First-principles data

[DFT (r2SCAN)] N6 Sc1 Zr5 (C2/m), C-for-N substitution (site 1 of 2), site fraction 1/18: substitution energy = 1.54 eV
[SevenNet-0 (machine-learned potential)] Ga4 O7 Sr1 (C2/c), Zn-for-Ga substitution (site 1 of 2), site fraction 1/8: substitution energy = 2.70 eV
[BLYP] C1 Fe1 Y1 (P4_2/mmc), La-for-Y substitution, site fraction 1/8 (remark: doubtful: it includes the strain energy of another functional's geometry): substitution energy = 0.71 eV
[DFT (r2SCAN)] SrRu2BGe2 (P4/mmm), K substituting for Sr, 1 in 4: substitution energy = 1.52 eV
[DFT (r2SCAN)] cotunnite HfO2, Cu-for-Hf substitution, site fraction 1/16 (remark: doubtful): substitution energy = 11.83 eV
[optPBE-vdW] Ca2MnNi3As4 (C222), P substituting for As (site 1 of 3), 1 in 12 (remark: doubtful: it includes the strain energy of another functional's geometry): substitution energy = -0.39 eV
[DFT (r2SCAN)] Cu1 Sb3 Ti5 (P6_3/mcm), Ge-for-Sb substitution, site fraction 1/12: substitution energy = -0.11 eV
[MACE-MPA-0 (machine-learned potential)] MoNi5 (P-62m), V substituting for Mo, 1 in 6: substitution energy = -0.51 eV
[optB88-vdW] S1 Sc1 (P6_3/mmc), W-for-Sc substitution, site fraction 1/16 (remark: doubtful: it includes the strain energy of another functional's geometry): substitution energy = 5.11 eV
[r2SCAN+rVV10] S2 Ta1 (R-3m), Cu-for-Ta substitution, site fraction 1/8: substitution energy = 3.30 eV
[DFT (r2SCAN)] Ga1 O1 Sc3 (Pm-3m), N-for-O substitution, site fraction 1/7: substitution energy = 1.65 eV
[hybrid DFT (HSE06)] chalcopyrite ZnGeSb2 (I-42d), Sn-for-Sb substitution, site fraction 1/16: substitution energy = 0.82 eV